Simulation summary

## Ni10Si3O16 in R-3m
derived from harmonic phonons (r²SCAN, with PBEsol+U's Born charges) results
harmonic ρc_v(298 K) from r2SCAN: 3.22 MJ/(m³·K)